Calculated properties

- ordered AlP0.4Sb0.6(100) in I-4m2, no. 119, t_film = 6.2 Å: mBEEF (remark: doubtful: it includes the strain energy of another functional's geometry) surface energy 0.75 J/m²
- CaPtZnAl2 in I4mm: SevenNet-l3i5 (machine-learned potential) bulk modulus 77 GPa
- PbCdSeTe in R3m, neutral Se-on-Pb antisite, 28-atom cell, from the pure elements: DFT-HSE06 (remark: doubtful: it includes the strain energy of another functional's geometry) formation energy 2.15 eV
- NiZr3 in Cmcm, no. 63: DFT-r2SCAN lattice constant a 3.237 Å, lattice constant b 10.72 Å, lattice constant c 9.178 Å, density 6.929 g/cm³, mean distance to the nearest neighbour 2.624 Å, shortest distance between two atoms 2.618 Å
- Bi2O6PbSn in R3, no. 146: rMS-RPBEl calculated band gap 2.17 eV
- Cu3Ga2Sc(10-10) in P6_3/mmc, no. 194, t_film = 3.6 Å: DFT-r2SCAN surface energy 1.49 J/m²
- Au6CsFrSe4 in C2/m, no. 12: SCAN calculated band gap 2.23 eV
- Pd2Sc3(110) in P4/mmm, no. 123, t_film = 9.2 Å: DFT-r2SCAN surface energy 1.19 J/m²